Computed values

MgHg₂ (space group I4/mmm, #139)
functional: RPBE + Boltzmann transport with electron-phonon scattering
remark: the same calculation in r2SCAN missed its lab check; may not be converged
phonon-limited resistivity at 295 K (along a): 21.1 μΩ cm
phonon-limited resistivity at 295 K (along c): 28.3 μΩ cm
phonon-limited resistivity at 295 K (from the conductivity's mean over directions): 23.0 μΩ cm
electron mean free path at 295 K, as ρλ over the phonon-limited resistivity: 6.06 nm

SnO2 (P42/mnm) with Hf on 6.25% of the Sn sites (1.7×10²¹ cm⁻³), periodic array of neutral dopants, at the undoped r2SCAN lattice, no spin-orbit coupling
functional: LAK on r2SCAN geometries
remark: not checked against measurements
shift of the valence band edge on doping (aligned at the host's cores): 0.002 eV
spectral weight kept by the valence band edge: 100 %
share of the valence band edge on Hf: 0.0 %
shift of the conduction band edge on doping (aligned at the host's cores): 0.227 eV
spectral weight kept by the conduction band edge: 95 %
share of the conduction band edge on Hf: 1.2 %

Pd (palladium) (space group Fm-3m, #225), cadmium impurity atom on the (111) facet, Cd adatom in a terrace hcp hollow of the unreconstructed stepped (332) surface, 12.7 Å terraces separated by close-packed B steps with triangular microfacets, one adatom per 8.2 Å of step
functional: PBEsol
remark: converged only to about 0.04 eV
change in the work function from the clean surface's: -0.47 eV

the reaction Ru(acac)2(CO)2* → Ru(acac)2(CO)* + CO* on Ru(0001) precovered with 5.7 NH per nm², 1.59 nm² cell, acac: acetylacetonate
functional: rev-vdW-DF2
remark: this method missed its lab check on clean surfaces' barriers
activation barrier from the adsorbed reactant: 0.11 eV
energy of the transition state less that on the clean surface, both relative to the gas: 0.71 eV

gaseous TaCl4(OMe)⁻, doublet, anion of: tetrachloro(methoxo)tantalum
functional: ωB97X-D3(BJ)
largest Cl-Ta-O angle: 121 degrees

surface reaction CCCC_ads → CCC_ads + C_ads at the Ni/Si-terminated (111) surface of NiSi
functional: RPBE//rev-vdW-DF2
remark: not checked against measurements; the surface itself rearranges
reaction energy (each species adsorbed separately): 0.00 eV

beta-trisilicon tetranitride (space group P6₃/m, #176), C at the N position (C(N)), N 2c site on the threefold axis, -1 charge state
functional: r²SCAN
on-site force constant of C (softest direction): 8.5 eV/Å²
on-site force constant of C (intermediate direction): 46.6 eV/Å²
on-site force constant of C (stiffest direction): 46.6 eV/Å²

rutile SnO2 (space group P42/mnm), Ca on Sn's site, charge -2, no free-carrier scattering, 1e20 defects/cm³, averaged over directions
functional: PBEsol (partly with r2SCAN force constants) + T-matrix and Boltzmann transport
remark: the same calculation in r2SCAN missed its lab check on dopants that give free carriers; the defect's scattering is probably a little low
lattice thermal conductivity at 300 K (free paths limited by boundaries to 20 nm): 9.29 W/(m K)
lattice thermal conductivity at 300 K (free paths limited by boundaries to 100 nm): 16.5 W/(m K)
lattice thermal conductivity at 300 K (free paths limited by boundaries to 1000 nm): 25.0 W/(m K)

Si(001)-(2×1) surface terminated with hydrogen except at the reaction site, band of the antisymmetric Si-H stretch of SiH2 bonded to Ge and Si (one mode per cell) at the reacting site after the step Si2H6(g) → Si2H5* + H* (at the two atoms of one dimer (bare Si and bare Ge)), 2.4 nm² supercell
functional: r2SCAN+rVV10
remark: the product may have lower forms
harmonic wavenumber: 2193 cm-1
anharmonic wavenumber (Morse estimate): 2114 cm-1
harmonic wavenumber with D in place of H: 1583 cm-1

α-quartz SiO2 (space group P3221), C on O's site next to N on O's site, charge +1, atom: N with 1 C at 1.33 Å and 2 Si at 1.84 to 1.89 Å, part of the defect
functional: HSE06 ΔSCF on r2SCAN geometries
remark: such values missed their lab check
core-level N 1s binding-energy shift (relative to N on O's site at charge -1): 7.14 eV

HfN (space group Fm-3m), dissolved Pt, rich limits set by the pure elements or spontaneous vacancies, ignoring other compounds
functional: optB86b-vdW on r2SCAN geometries
remark: not checked against measurements
equilibrium activation energy of diffusion as an interstitial, from its most stable site (Hf-rich): 8.20 eV
equilibrium activation energy of diffusion as an interstitial, from its most stable site (N-rich): 7.96 eV

surface step Al(CH₃)* + H* → Al* + CH₄* on the Al/Ir-terminated IrAl(110) surface
functional: RPBE//rev-vdW-DF2
remark: this method puts whole depositions too far uphill
reaction energy (each species adsorbed separately): 0.89 eV